Simulation summary

We ran PBEsol on MnTe (space group Cmc21) (+2.4% biaxial strain in the (100) plane) and found that its unit cell dimension a is 4.260 Å, its b lattice parameter is 7.549 Å, its length of lattice vector c is 7.357 Å, its crystal density is 5.124 g/cm3, its mean nearest-neighbour (NN) spacing is 2.672 Å and its shortest center-to-vertex distance in the Te coordination polyhedron is 2.672 Å. In the lab, unstrained MnTe (hexagonal, P63/mmc) shows a density of 6.2 g/cm³.
When CdZnBe2Se4 (space group Pc) is calculated with HSE06, the unit cell dimension a is 6.403 Å, the b lattice parameter is 6.696 Å, the length of lattice vector c is 10.12 Å, the crystal density is 5.055 g/cm3, the mean nearest-neighbour (NN) spacing is 2.313 Å and the ∠(a, c) of the conventional cell is 129.2 deg.
When NiLaSb2 (space group P4/nmm) (biaxial ε∥ = +0.5%, (110) plane) is calculated with r²SCAN, the unit cell dimension a is 4.425 Å, the length of lattice vector c is 10.13 Å, the crystal density is 7.385 g/cm3, the mean nearest-neighbour (NN) spacing is 2.875 Å, the shortest center-to-vertex distance in the La coordination polyhedron is 3.305 Å and the first-shell La bond distance (max.) is 3.703 Å.
We ran PBEsol on VTi3 (space group Cmcm) and found that its unit cell dimension a is 7.027 Å, its b lattice parameter is 8.429 Å, its length of lattice vector c is 4.243 Å, its crystal density is 5.142 g/cm3 and its mean nearest-neighbour (NN) spacing is 2.666 Å.
When CdAg2SiSSe3 (space group Cm) (biaxial ε∥ = -1%, (001) plane) is calculated with HSE06, the unit cell dimension a is 8.025 Å, the b lattice parameter is 8.130 Å, the length of lattice vector c is 7.266 Å, the crystal density is 5.226 g/cm3, the mean nearest-neighbour (NN) spacing is 2.351 Å and the shortest center-to-vertex distance in the Ag coordination polyhedron is 2.542 Å.
When ZnNiPtTi (space group I-4m2) is calculated with r²SCAN, the unit cell dimension a is 3.849 Å, the length of lattice vector c is 7.297 Å, the crystal density is 11.27 g/cm3 and the mean nearest-neighbour (NN) spacing is 2.652 Å.
We ran r²SCAN on GaLaSe2 (space group P21) and found that its unit cell dimension a is 4.183 Å, its b lattice parameter is 6.897 Å, its length of lattice vector c is 7.285 Å, its crystal density is 6.021 g/cm3, its mean nearest-neighbour (NN) spacing is 2.682 Å and its ∠(a, c) of the conventional cell is 105.8 deg.
We ran r²SCAN on Pb2PtCaO6 (space group Cmmm) (uniaxial [100] strain of +1.5%) and found that its unit cell dimension a is 7.680 Å, its b lattice parameter is 10.63 Å, its length of lattice vector c is 3.475 Å, its crystal density is 8.728 g/cm3, its mean nearest-neighbour (NN) spacing is 2.108 Å and its shortest center-to-vertex distance in the Pt coordination polyhedron is 1.995 Å.
We ran r²SCAN on LiNaH4O2BrI (space group Pm) (at 4 GPa) and found that its unit cell dimension a is 5.258 Å, its b lattice parameter is 4.148 Å, its length of lattice vector c is 6.266 Å, its crystal density is 3.317 g/cm3, its mean nearest-neighbour (NN) spacing is 1.481 Å and its shortest center-to-vertex distance in the Li coordination polyhedron is 1.925 Å.
When GaY2Si2 (space group Immm) is calculated with r²SCAN, the unit cell dimension a is 4.045 Å, the b lattice parameter is 5.863 Å, the length of lattice vector c is 8.624 Å, the crystal density is 4.931 g/cm3 and the mean nearest-neighbour (NN) spacing is 2.688 Å.
We ran r²SCAN on thallous hexafluorophosphate (TlPF6) (space group R-3m) (remark: doubtful: two programs disagree under PBEsol) and found that its unit cell dimension a is 7.423 Å and its shortest center-to-vertex distance in the Tl coordination polyhedron is 2.982 Å.
We ran r²SCAN on In2Sc2S (space group R-3m) and found that its unit cell dimension a is 3.530 Å, its length of lattice vector c is 31.42 Å, its crystal density is 5.167 g/cm3, its mean nearest-neighbour (NN) spacing is 2.645 Å, its shortest center-to-vertex distance in the Sc coordination polyhedron is 2.529 Å and its first-shell Sc bond distance (max.) is 2.529 Å.
When BiAgLi2Br6 (space group R3) (biaxial ε∥ = +3%, (0001) plane) is calculated with r²SCAN, the unit cell dimension a is 7.246 Å, the length of lattice vector c is 18.77 Å, the crystal density is 4.728 g/cm3, the mean nearest-neighbour (NN) spacing is 2.770 Å, the shortest center-to-vertex distance in the Li coordination polyhedron is 2.687 Å and the first-shell Li bond distance (max.) is 3.011 Å.
We ran r²SCAN on Ca2Rb2AsSb (space group P4mm) and found that its unit cell dimension a is 5.262 Å, its length of lattice vector c is 8.249 Å, its crystal density is 3.255 g/cm3, its mean nearest-neighbour (NN) spacing is 3.231 Å and its average bond length from Rb to its 14 closest atoms is 4.113 Å.
When K2CaCl4 (space group C2/m) (+2% biaxial strain in the (010) plane) is calculated with r²SCAN, the unit cell dimension a is 13.62 Å, the b lattice parameter is 4.032 Å, the length of lattice vector c is 8.664 Å, the crystal density is 2.078 g/cm3, the mean nearest-neighbour (NN) spacing is 2.875 Å and the shortest center-to-vertex distance in the K coordination polyhedron is 3.216 Å.
We ran r²SCAN+D3(BJ) on γ-gallium monoselenide and found that its unit cell dimension a is 3.755 Å, its length of lattice vector c is 24.08 Å, its crystal density is 5.038 g/cm3 and its mean nearest-neighbour (NN) spacing is 2.443 Å. Experimentally, GaSe (R3m) has a = 3.75, c = 23.91 Å (rhombohedral, 12 atoms per hexagonal cell, Se-rich, 52 to 53.5 at.% Se). Experimentally, GaSe (phase not stated) has a density of 5.03 g/cm³ (298 K).